Computed values

Q: What does HSE give for hexagonal Y3AuAl3Ge2 (space group #189)?
A: The N(E) within ~0.2 eV of EF is 0.403 states/eV per atom.

Q: What does DFT-LDA give for a (001)-oriented orthorhombic UPt surface (space group #63) (9.9 Å film)?
A: The N(E) within ~0.2 eV of EF is 2.525 states/eV per atom, the spin polarization P close to the Fermi level is 41.49 % and the highest spin magnetic moment among all atomic sites is 1.509 μB.

Q: What does vdW-DF3-opt1 give for a (101)-oriented tetragonal HfMo2Ga2 surface (space group #127) (10.6 Å film)?
A: The N(E) within ~0.2 eV of EF is 0.596 states/eV per atom.

Task: estimate the r²SCAN result for a (10-10)-oriented hexagonal Sc3Ru2PdIn3 surface (space group #189) (19.8 Å film).
Answer: N(E) within ~0.2 eV of EF 0.683 states/eV per atom

Task: estimate the r²SCAN result for a (110)-oriented cubic CoNiZn2 surface (space group #225) (6.0 Å film).
Answer: N(E) within ~0.2 eV of EF 0.501 states/eV per atom, spin polarization P close to the Fermi level -12.88 % and highest spin magnetic moment among all atomic sites 1.653 μB

Task: estimate the BEEF-vdW result for a (110)-oriented tetragonal Ca3CuN2O surface (space group #123) (4.9 Å film).
Answer: N(E) within ~0.2 eV of EF 0.781 states/eV per atom

Task: estimate the HSE result for rhombohedral Ca4Ga2Al (space group #166).
Answer: N(E) within ~0.2 eV of EF 0.344 states/eV per atom

Task: estimate the r²SCAN result for a (100) thin film of Fe3Pt (about 7 Å thick).
Answer: N(E) within ~0.2 eV of EF 0.663 states/eV per atom, spin polarization P close to the Fermi level -62.21 % and highest spin magnetic moment among all atomic sites 3.415 μB